Zr2Ti2Zn [Cmmm], on the lattice of Zr2Ti2Ag / r2SCAN / bulk modulus: 91 GPa
Sr₂LuInTe₄ (strontium lutetium indium telluride) [Imma], 62% unlike-species pairs, C2/m ordering / PET-OMat-S (machine-learned potential) / bulk modulus: 33 GPa
Pb₆S₅Se₄TeZn₄ [Pm] / PET-MAD-S 1.6 (machine-learned potential) / bulk modulus: 44 GPa
SrSnS₃ (strontium tin sulfide) [Cmcm] / LDA / bulk modulus: 65 GPa
V₂InO₆ (vanadium indium oxide) [C2/m] / PET-OMat-S (machine-learned potential) / bulk modulus: 127 GPa
C₂₆H₁₂F₆P₂S₄ [P1̄] / rVV10 / bulk modulus: 14 GPa
Ba₂ZrO₄ (barium zirconium oxide) [I4/mmm], with the lattice vectors of Ba₂AlO₄ / HSE06 / bulk modulus: 218 GPa
Ba₂PdSe (barium palladium selenide) [R3̄m] / r2SCAN / bulk modulus: 34 GPa